Computed values

* W_2 on NH-terminated TiN(111), NH filling every site of the next N layer, most stable cluster geometry obtained, surface reaction not included: RPBE (remark: the same calculation in r2SCAN+rVV10 missed its lab check; rests on an intact structure that is metastable against reacting with the surface; an idealized termination) cluster binding energy per atom vs. separated adatoms on the surface (positive = bound) 0.40 eV, single-atom removal energy, referenced to an isolated adatom on the surface 0.80 eV, E<sub>form</sub> per atom (vs. bulk metal) 3.52 eV, average energy per atom needed to remove all atoms of the cluster from the surface to vacuum as free atoms 4.14 eV
* Mo cluster of 3 atoms on the Si(111) surface, each top Si site bearing a single CH<sub>3</sub>, most stable cluster geometry obtained, surface reaction not included: DFT (PBEsol) (remark: the same calculation in r2SCAN+rVV10 missed its lab check; an atom lies within the surface; includes the cost of raising sunken adatoms to the surface; rests on an intact structure that is metastable against reacting with the surface) cluster binding energy per atom vs. separated adatoms on the surface (positive = bound) -0.61 eV, single-atom removal energy, referenced to an isolated adatom on the surface 0.22 eV
* a 6-atom Mo cluster on α-cristobalite SiO2(101) with 4.9 Si-H per nm², lowest form found, unreacted with the surface: rev-vdW-DF2 (remark: the same calculation in r2SCAN+rVV10 missed its lab check; rests on an intact structure that is metastable against reacting with the surface) cluster binding energy per atom vs. separated adatoms on the surface (positive = bound) 3.52 eV, single-atom removal energy, referenced to an isolated adatom on the surface 4.12 eV, E<sub>form</sub> per atom (vs. bulk metal) 3.03 eV, average energy per atom needed to remove all atoms of the cluster from the surface to vacuum as free atoms 3.73 eV, splitting energy into 4-atom + 2-atom adsorbed clusters 4.60 eV